First-principles data

crystal & symmetry & system & method & remark & result \\
\hline
Ti3InS6 & R-3 & (11-20) surface, 5.8 Å film & r²SCAN+D3(BJ)-ATM & - & work function 4.62 eV \\
AuCu3 & I4/mmm & neutral gold vacancy, simulation box of 32 atoms & DFT-r2SCAN & - & mean outward shift of the defect site's first shell of neighbours -0.079 Å; largest shift of a host atom 0.081 Å \\
Hf3N4 (11-20) & R-3m & 8.5 Å thick film & r²SCAN+D3(BJ) & - & electron affinity 2.25 eV \\
Hf5GaSb3 & P63/mcm & substitutional bismuth impurity at the antimony site, 1-in-12 replacement & MACE-MPA-0 (machine-learned potential) & - & substitution energy 0.95 eV \\
trirutile NiTa2O6 (001) & - & 18.0 Å thick film & HSEsol & - & theoretical band gap 3.79 eV \\
CrAl3 (0001) & P63/mmc & 9.1 Å thick film & PBEsol+DMFT & - & theoretical band gap 0.00 eV \\
Zr4CoPt (101) & P4/mcc & 8.3 Å thick film & DFT-r2SCAN & - & density of states within about 0.2 eV of the Fermi level 1.024 states/eV per atom \\
Mg3Gd & Fm-3m & - & DFT-HSE06 & not the ground state & density of states within about 0.2 eV of the Fermi level 0.353 states/eV per atom; spin polarisation near the Fermi level 24.61 %; largest spin moment on one atom 7.252 μB \\
Ca2WO5 (001) & C2 & 10.7 Å thick film & BEEF-vdW & - & ionization energy 5.70 eV \\
stannite Cu2CdGeS4 & - & - & DFT-PBEsol & - & onset of strong absorption (10 per μm) 1.521 eV; reflectance at 589 nm 27.27 %; refractive index at 589 nm 2.874; extinction coefficient at 589 nm 0.893; refractive index at 193 nm 2.254; extinction coefficient at 193 nm 1.910 \\
LiF & - & neutral fluorine vacancy, simulation box of 32 atoms & DFT-PBEsol & - & net spin moment of the cell 1 μB; largest spin moment on one atom 0.018 μB \\
SnGeBi2Se5 (010) & Cm & 11.6 Å thick film & optB86b-vdW & - & electron affinity 3.89 eV \\
DyCo2Si2 & I4/mmm & - & PBEsol+DMFT & - & largest lasting moment of a d shell in the paramagnet 0.133 μB; largest instantaneous moment of a d shell 1.371 μB; mass enhancement of the quasiparticles 1.231 \\
Co3NiAs3S5 & R3 & Cr substituting for Co, 1 in 6 & r²SCAN+rVV10 & - & substitution energy 0.05 eV \\
Zr3W3Al2C4 & P-3m1 & substitutional manganese impurity at the tungsten site (6-fold site), 1-in-12 replacement & DFT-PBEsol & - & density of states within about 0.4 eV of the Fermi level 0.384 states/eV per atom; spin polarisation near the Fermi level 8.24 %; net spin moment of the cell 2.531 μB; largest spin moment on one atom 2.294 μB \\
K2PdS2 & Immm & - & MACE-MPA-0 (machine-learned potential) & - & volume 24.8 Å³/atom \\
VAu3 (110) & P4/nmm & 11.0 Å thick film & DFT-HSE06 & - & theoretical band gap 0.00 eV \\
Cd2HgS3 & P63mc & neutral S-on-Hg antisite, 36-atom cell & DFT-HSE06 & - & theoretical widest gap near the Fermi level 1.409 eV; theoretical gap between filled and empty levels 1.409 eV \\
Hf2NbIr9 & P-3m1 & - & DFT-r2SCAN & - & density of states within about 0.4 eV of the Fermi level 0.541 states/eV per atom; shear modulus (Hill average) 188.9 GPa; Young's modulus (Hill average) 471.8 GPa; energy of mixing from NbIr3 and HfIr3 in the Pm-3m structure -13.77 meV/atom; Poisson's ratio (Hill average) 0.249; longitudinal speed of sound in a polycrystal 5.326 km/s \\
K5H3F2 (010) & C2/m & 5.8 Å thick film & MS1 & - & theoretical smallest direct gap 3.085 eV \\
InBSb2 (11-20) & P3m1 & 6.1 Å thick film & DFT-r2SCAN & - & theoretical smallest direct gap 0.448 eV \\
D0a TiCu3 & - & - & EAM (force field) & - & volume 13.3 Å³/atom \\
MnCoFe6Ni16 & Cmmm & - & DFT-HSE06 & - & volume 11.4 Å³/atom \\
ScTi4In5 & P4/mmm & - & DFT-HSE06 & - & theoretical band gap 0.00 eV \\
Zr5Zn & P4/mmm & - & optB88-vdW & - & density of states within about 0.2 eV of the Fermi level 1.321 states/eV per atom \\
Ba2MgO3 & C2/c & - & DFT-HSE06 & - & theoretical widest gap near the Fermi level 5.095 eV; theoretical gap between filled and empty levels 5.095 eV \\
BeZnTe2 & I-42d & substitutional gallium impurity at the zinc site, 1-in-8 replacement & r²SCAN+D4 & doubtful & net spin moment of the cell 0.111 μB; largest spin moment on one atom 0.030 μB \\
Sr2RuGa3 & P63/mmc & - & DFT-r2SCAN & - & formation energy -0.41 eV/atom \\
Pt2S2SeTe & P21/m & - & r²SCAN+D3(BJ) & - & lattice constant a 5.346 Å; lattice constant b 3.710 Å; lattice constant c 12.83 Å \\
CsUAuTe3 & Cmcm & - & DFT-PBEsol & - & density of states within about 0.4 eV of the Fermi level 1.059 states/eV per atom; spin polarisation near the Fermi level 98.96 %; largest spin moment on one atom 2.037 μB \\
Co3Ni7 & C2/m & neutral cobalt vacancy (next to 12 Ni), supercell size: 30 atoms, chemical potential limit: Ni-rich & DFT-HSE06 & doubtful: it includes the strain energy of another functional's geometry & formation energy 1.34 eV \\
W3ReS2Se6 & Pm & neutral Se vacancy (site 1 of 6), 24-atom cell, from the pure elements & PET-OMAD-S (machine-learned potential) & doubtful: it includes the strain energy of another functional's geometry & formation energy 3.12 eV \\